First-principles data

CoNiZr$_{2}$O$_{6}$ (space group #146) was studied in CHGNet 0.3.0 (machine-learned potential), where its elastic tensor component C$_{44}$ equals 35.75 GPa, its frequency of the highest optical mode at Γ in the computed cell equals 584.5 cm⁻¹, its Poisson's ratio (Voigt–Reuss–Hill average) equals 0.352, its polycrystalline longitudinal elastic wave velocity v$_{l}$ equals 5.388 km/s, its polycrystalline shear wave velocity equals 2.573 km/s and its Debye characteristic temperature from elastic data equals 377.1 K.